{"formula": "CsRbK2ZnSb2", "sg": "R3m", "xc": "DFT (PBEsol)", "volume [Å³ per atom]": 45.5}
{"formula": "Cd3MgS2Te2", "sg": "R3m", "xc": "PET-OMAD-S (machine-learned potential)", "lowest optical phonon at the zone centre (negative if imaginary) [cm⁻¹]": 22.71}